First-principles data

Formula & Symmetry & Case & Functional & Result \\
\hline
BaSrPd4P4 & C2/m & - & PET-OMAD-S (machine-learned potential) & minimum optical phonon frequency ω_min at the Γ point (imaginary modes negative) 68.80 cm⁻¹ \\
cubic SrSi2 & - & - & r²SCAN & minimum optical phonon frequency ω_min at the Γ point (imaginary modes negative) 65.03 cm⁻¹ \\
CdCu3O4 & Pm & - & MACE-MPA-0 (machine-learned potential) & minimum optical phonon frequency ω_min at the Γ point (imaginary modes negative) 51.41 cm⁻¹ \\
Al3P2As & P3m1 & - & GFN1-xTB (tight binding) & minimum optical phonon frequency ω_min at the Γ point (imaginary modes negative) 60.24 cm⁻¹ \\
Ba2NF & P-3m1 & biaxially strained by +1.5% in the (0001) plane & PBE & minimum optical phonon frequency ω_min at the Γ point (imaginary modes negative) 70.75 cm⁻¹; ⟨ε_∞⟩ 5.722; orientationally averaged refractive index in the long-wavelength limit 2.392 \\
PdAuAgBi & R-3m & - & MACE-MPA-0 (machine-learned potential) & minimum optical phonon frequency ω_min at the Γ point (imaginary modes negative) 27.99 cm⁻¹ \\
CoNiGe4 & R-3m & - & PET-OMat-S (machine-learned potential) & minimum optical phonon frequency ω_min at the Γ point (imaginary modes negative) 73.53 cm⁻¹ \\
Cd4SSe2Te & P3m1 & - & PET-OMAD-S (machine-learned potential) & minimum optical phonon frequency ω_min at the Γ point (imaginary modes negative) 25.82 cm⁻¹ \\
L12 HfRh3 & - & at 15 gigapascals & PET-OMat-S (machine-learned potential) & minimum optical phonon frequency ω_min at the Γ point (imaginary modes negative) 148.6 cm⁻¹ \\
PtNiGeSi & P21 & - & PET-OMat-S (machine-learned potential) & minimum optical phonon frequency ω_min at the Γ point (imaginary modes negative) 56.45 cm⁻¹ \\
In3Li5O4 & C2/m & - & SevenNet-0 (machine-learned potential) & minimum optical phonon frequency ω_min at the Γ point (imaginary modes negative) -174.0 cm⁻¹ \\
TiNbGe2Si2 & C2 & - & PET-OMAD-S (machine-learned potential) & minimum optical phonon frequency ω_min at the Γ point (imaginary modes negative) 140.1 cm⁻¹ \\